First-principles data

Calculations on Ca substituting for Mg (site 3 of 3) in Mg3Zn5O8 in R3m (1 in 9) with HSE06 yield a substitution energy of 0.21 eV.